{"formula": "LiNiPdF6", "sg": "P42nm, no. 102", "xc": "r²SCAN+U", "average nickel spin moment with its induced spin polarisation included [Bohr magnetons]": 2, "average palladium spin moment with its induced spin polarisation included [Bohr magnetons]": 1}